DFT results

| Crystal | Space group | System | Method | Remark | Result |
|---|---|---|---|---|---|
| CuZn | - | thin film exposing the (110) face, about 8 Å thick, with Ni for the outermost Cu | LDA | - | mean density of states in a window of roughly ±0.2 eV centred on E$_F$ 0.499 states/eV per atom |
| B1 HfN (110) | - | 19.3 Å film | LDA | - | mean density of states in a window of roughly ±0.2 eV centred on E$_F$ 0.394 states/eV per atom |
| Fe$_4$Ni | - | thin film exposing the (001) face, about 7 Å thick, with Ru for the outermost Fe | GGA-PBEsol | - | mean density of states in a window of roughly ±0.2 eV centred on E$_F$ 1.659 states/eV per atom; spin polarisation near the Fermi level -10.80 %; highest spin moment of any atom 2.498 μ_B |
| NbVN$_2$ (11-20) | P3m1 | 7.7 Å film | GGA-PBEsol | - | mean density of states in a window of roughly ±0.2 eV centred on E$_F$ 0.600 states/eV per atom |
| PtSTe | P3m1 | (11-20) surface, 7.7 Å film | PBE+rVV10L | - | mean density of states in a window of roughly ±0.2 eV centred on E$_F$ 0.724 states/eV per atom |
| PdIn$_2$ | - | thin film exposing the (010) face, about 7 Å thick ({100} on the underlying tetragonal axes) | r²SCAN | doubtful | mean density of states in a window of roughly ±0.2 eV centred on E$_F$ 0.321 states/eV per atom |
| Mn$_2$ZnAl (110) | P4/mmm | 5.7 Å film | LDA | - | mean density of states in a window of roughly ±0.2 eV centred on E$_F$ 0.847 states/eV per atom; spin polarisation near the Fermi level -43.46 %; highest spin moment of any atom 3.085 μ_B |
| NiSi | Pmmn | (001) surface, 18.7 Å film | GGA-PBEsol | - | mean density of states in a window of roughly ±0.2 eV centred on E$_F$ 0.356 states/eV per atom |
| RhNiAl$_2$ (110) | P4/mmm | 6.3 Å film | GGA-PBE | - | mean density of states in a window of roughly ±0.2 eV centred on E$_F$ 0.486 states/eV per atom |
| RhAl$_3$ (111) | Pm-3m | 4.4 Å film | GGA-PBEsol | - | mean density of states in a window of roughly ±0.2 eV centred on E$_F$ 0.362 states/eV per atom |
| Sb | - | thin film exposing the (0001) face, about 7 Å thick | WC | doubtful | mean density of states in a window of roughly ±0.2 eV centred on E$_F$ 0.081 states/eV per atom |
| FePTe3 | C2/m | - | GGA-PBEsol | doubtful: the average over energy may be far from the value at the Fermi level itself, and can even change the other way | mean density of states in a window of roughly ±0.2 eV centred on E$_F$ 0.524 states/eV per atom |
| Hf$_3$Se$_5$Te | Cm | 2D sheet, 2 layers | PBE+D3(BJ) | doubtful | mean density of states in a window of roughly ±0.2 eV centred on E$_F$ 0.091 states/eV per atom |
| hexagonal Nb2MoCN2(11-20) surface | P-6m2 | d_slab = 4.4 Å | rev-vdW-DF2 | - | mean density of states in a window of roughly ±0.2 eV centred on E$_F$ 0.786 states/eV per atom |
| TiTaSi$_4$ (110) | F222 | 4.2 Å film | GGA-PBE | - | mean density of states in a window of roughly ±0.2 eV centred on E$_F$ 0.699 states/eV per atom |
| Ti$_2$Al$_2$CN (010) | Imm2 | 8.3 Å film | GGA-PBE | - | mean density of states in a window of roughly ±0.2 eV centred on E$_F$ 0.401 states/eV per atom |
| AuGaAl | F-43m | (110) surface, 10.8 Å film | GGA-PBE | - | mean density of states in a window of roughly ±0.2 eV centred on E$_F$ 0.367 states/eV per atom |
| anti-NiAs-type NbN (10-10) | - | 12.8 Å film | GGA-PBEsol | - | mean density of states in a window of roughly ±0.2 eV centred on E$_F$ 0.443 states/eV per atom |
| layered perovskite Sr$_2$VO$_4$ (001) | - | 6.3 Å film | GGA-PBEsol | - | mean density of states in a window of roughly ±0.2 eV centred on E$_F$ 0.391 states/eV per atom; spin polarisation near the Fermi level 83.50 %; highest spin moment of any atom 0.683 μ_B |
| TaWN$_2$ (11-20) | P3m1 | 7.6 Å film | GGA-PBE | doubtful: the cells may differ in a second way, such as a distortion that only some of them made, so their differences needn't come from the stated change | mean density of states in a window of roughly ±0.2 eV centred on E$_F$ 0.442 states/eV per atom |
| B2 MgAu | Pm-3m | (110) surface, 20.8 Å film | LDA | - | mean density of states in a window of roughly ±0.2 eV centred on E$_F$ 0.301 states/eV per atom |
| Ge$_2$Si | I4/mmm | 2D sheet, 4 layers | LDA (VWN) | doubtful: the k-mesh, or the interpolation on it, may be too coarse | mean density of states in a window of roughly ±0.2 eV centred on E$_F$ 0.420 states/eV per atom |
| rock-salt CdO (001) | - | 9.4 Å film | RPBE | - | mean density of states in a window of roughly ±0.2 eV centred on E$_F$ 0.060 states/eV per atom |
| Fe$_2$As (001) | P4/nmm | 5.8 Å film | revPBE | - | mean density of states in a window of roughly ±0.2 eV centred on E$_F$ 0.711 states/eV per atom; spin polarisation near the Fermi level -17.80 %; highest spin moment of any atom 2.386 μ_B |